Calculated properties

We ran rev-vdW-DF2 on AlMe2Cl adsorbed on θ-TaN(0001), with a full layer of NH in the places of the next N (coverage 1.12 per nm², intact) (remark: an idealized termination) and found that its shortest bond length between an Al atom of the adsorbate and an N atom of the surface is 2.01 Å.
We ran rev-vdW-DF2 on AlMeCl2 adsorbed on TiN(111), with a full layer of NH in the places of the next N (molecular adsorption, coverage 1.08 nm⁻²) (remark: an idealized termination) and found that its shortest bond length between an Al atom of the adsorbate and an N atom of the surface is 1.94 Å.
We ran r²SCAN+rVV10 on AlCl3 on a-Si3N4 with 4.3 F and 4.3 NH per nm² (molecular adsorption, coverage 0.86 nm⁻²) (remark: one small patch, and a learned potential made the glass; the surface is metastable, as it has a lower form) and found that its shortest bond length between an Al atom of the adsorbate and an N atom of the surface is 1.96 Å, its minimum H-bond length, surface N-H···Cl (H···acceptor distance) is 2.30 Å and its largest Δd(Al-Cl) on adsorption is 0.069 Å.